{"compound": "Mg3Zn5S5Te3", "space_group": "P3m1", "system": "Sb substituting for Zn (site 5 of 5), 1 in 15", "method": "r²SCAN+D4", "ΔE_sub [eV]": 2.7}
{"compound": "Sr₂AlNbO₆", "space_group": "#87", "system": "Cl-on-O substitution (site 1 of 2), sublattice concentration 1/24", "method": "DFT-HSE06", "remark": "doubtful: it includes the strain energy of another functional's geometry", "ΔE_sub [eV]": 5.6}
{"compound": "InGaSTe", "space_group": "#187", "system": "I-on-Te substitution, sublattice concentration 1/8", "method": "DFT (LDA)", "remark": "doubtful: it includes the strain energy of another functional's geometry", "ΔE_sub [eV]": -0.1}
{"compound": "CsRbCd2Sb2", "space_group": "P4mm", "system": "Na substituting for Cd, 1 in 8", "method": "DFT-HSE06", "remark": "doubtful: it includes the strain energy of another functional's geometry", "ΔE_sub [eV]": 0.0}
{"compound": "4H-ZnS", "space_group": "#186", "system": "Zr-on-Zn substitution (site 2 of 2), sublattice concentration 1/16", "method": "TM", "remark": "doubtful: it includes the strain energy of another functional's geometry", "ΔE_sub [eV]": 1.2}
{"compound": "Ca₆Zn₅Ga", "space_group": "#12", "system": "Al-on-Zn substitution (site 2 of 3), sublattice concentration 1/15", "method": "DFT-r2SCAN", "ΔE_sub [eV]": -0.1}
{"compound": "Y₆Zn₅Sn", "space_group": "#12", "system": "Ni-on-Zn substitution (site 2 of 3), sublattice concentration 1/10", "method": "DFT-PBEsol", "ΔE_sub [eV]": 0.1}
{"compound": "Mg₃Cd₃Zn₂S₈", "space_group": "#81", "system": "Li-on-Mg substitution (site 1 of 2), sublattice concentration 1/6", "method": "DFT-PBEsol", "ΔE_sub [eV]": 1.9}
{"compound": "Cu₂ZnSiS₂Se₂", "space_group": "#42", "system": "Ga-on-Si substitution, sublattice concentration 1/4", "method": "optB86b-vdW", "remark": "doubtful: it includes the strain energy of another functional's geometry", "ΔE_sub [eV]": -0.2}
{"compound": "HfZrCS", "space_group": "#187", "system": "F-on-C substitution, sublattice concentration 1/8", "method": "DFT-HSE06", "ΔE_sub [eV]": 0.5}
{"compound": "InSeO₃F", "space_group": "#11", "system": "As-on-O substitution (2-fold site), sublattice concentration 1/12", "method": "DFT-PBEsol", "ΔE_sub [eV]": 4.6}
{"compound": "Sc10Sb3As3", "space_group": "P-62m", "system": "P substituting for As, 1 in 6", "method": "DFT-PBEsol", "ΔE_sub [eV]": -0.1}
{"compound": "pyrochlore iridate Lu₂Ir₂O₇", "system": "P-on-O substitution (next to 4 Lu), sublattice concentration 1/28", "method": "DFT-HSE06", "remark": "doubtful: the cells may be in different spin or electronic states, so their differences needn't come from the stated change", "ΔE_sub [eV]": 8.7}
{"compound": "YCuW₂O₈", "space_group": "#13", "system": "Mn-on-Cu substitution, sublattice concentration 1/4", "method": "DFT-r2SCAN", "ΔE_sub [eV]": -1.5}
{"compound": "PtAgCu₂", "space_group": "#123", "system": "Li-on-Ag substitution, sublattice concentration 1/8", "method": "DFT-r2SCAN", "ΔE_sub [eV]": -0.4}
{"compound": "Ni₂Si", "space_group": "#62", "system": "Cu-on-Ni substitution (site 1 of 2), sublattice concentration 1/16", "method": "DFT-r2SCAN", "ΔE_sub [eV]": 0.8}
{"compound": "CaPtIn₅", "space_group": "#123", "system": "Zn-on-Pt substitution, sublattice concentration 1/4", "method": "DFT-r2SCAN", "ΔE_sub [eV]": 2.1}
{"compound": "In₅Al₂P₇", "space_group": "#1", "system": "Ge-on-In substitution (site 2 of 5), sublattice concentration 1/10", "method": "r²SCAN+D3(BJ)-ATM", "ΔE_sub [eV]": 1.6}
{"compound": "Ca₂LaNbO₆", "space_group": "#7", "system": "P-on-O substitution (site 6 of 6), sublattice concentration 1/24", "method": "SevenNet-l3i5 (machine-learned potential)", "ΔE_sub [eV]": 5.8}
{"compound": "IrSn", "space_group": "#164", "system": "Mg-on-Sn substitution, sublattice concentration 1/18", "method": "DFT-r2SCAN", "ΔE_sub [eV]": 0.7}
{"compound": "Li₂BaMg₂Si₂", "space_group": "#166", "system": "Au-on-Li substitution, sublattice concentration 1/14", "method": "PET-MAD-S 1.6 (machine-learned potential)", "ΔE_sub [eV]": -0.4}
{"compound": "MgRh₄Zn₂Ge", "space_group": "#123", "system": "Ni-on-Zn substitution (site 2 of 2), sublattice concentration 1/8", "method": "DFT-r2SCAN", "ΔE_sub [eV]": 1.3}
{"compound": "Cd₃HgSeTe₃", "space_group": "#156", "system": "As-on-Te substitution (next to 4 Cd), sublattice concentration 1/12", "method": "PBEsol+D3", "remark": "doubtful: it includes the strain energy of another functional's geometry", "ΔE_sub [eV]": 1.1}
{"compound": "Zr₂TaSe₆", "space_group": "#2", "system": "As-on-Se substitution (next to 2 Ta and 1 Zr), sublattice concentration 1/24", "method": "SOGGA11", "remark": "doubtful: it includes the strain energy of another functional's geometry", "ΔE_sub [eV]": 1.2}